{"compound": "SrZnInGa2", "space_group": "Imm2, #44", "method": "optB88-vdW", "electronic DOS in a window of about ±0.2 eV centered on the Fermi energy [states/eV per atom]": 0.336}
{"compound": "CsLaSeTe", "space_group": "R3m, #160", "method": "PET-OMAD-S (machine-learned potential)", "remark": "without LO-TO splitting", "highest optical phonon frequency at Γ [1/cm]": 138}
{"compound": "CaLaZnTaO6", "space_group": "Cm, #8", "method": "HISS+SOC", "mean atomic volume [Å³ per atom]": 12.4}
{"compound": "SnSi4C", "space_group": "Imm2", "method": "HSE06", "mean atomic volume [Å³ per atom]": 18.4}
{"compound": "W2O2ClF5", "space_group": "C2/m, #12", "method": "LDA", "electronic DOS in a window of about ±0.4 eV centered on the Fermi energy [states/eV per atom]": 0.563}
{"compound": "TiCoSi", "space_group": "P-62m, #189", "method": "PET-MAD-S 1.6 (machine-learned potential)", "remark": "without LO-TO splitting", "highest optical phonon frequency at Γ [1/cm]": 440}
{"compound": "HfNb2Si2C5", "space_group": "R3m", "method": "PET-OMat-S (machine-learned potential)", "remark": "without LO-TO splitting", "highest optical phonon frequency at Γ [1/cm]": 806}
{"compound": "Ta3Mo2Co", "space_group": "P4/mmm, #123", "method": "mBEEF", "electronic DOS in a window of about ±0.2 eV centered on the Fermi energy [states/eV per atom]": 0.744}
{"compound": "MnP-type NiSi", "space_group": "Pnma, #62", "system": "+2% [100] uniaxial strain", "method": "HSE06", "min. optical phonon freq. at Γ (imag. as negative) [1/cm]": 159.8}
{"compound": "Cs2TeBr4I2", "space_group": "I4/mmm, #139", "method": "r²SCAN+rVV10", "ΔEf [eV/atom]": -1.38}
{"compound": "Hg8SeTe7", "space_group": "P-42m, #111", "method": "PET-MAD-S 1.6 (machine-learned potential)", "bulk modulus B [GPa]": 39}
{"compound": "PbGe5", "space_group": "Imm2, #44", "method": "SevenNet-0 (machine-learned potential)", "G_Hill [GPa]": 10.91, "VRH Young's modulus [GPa]": 30.22, "VRH Poisson's ratio": 0.385, "aggregate compressional wave velocity VP [km/s]": 3.178, "aggregate shear-wave velocity VS [km/s]": 1.373, "θD from the mean sound velocity [K]": 153.4}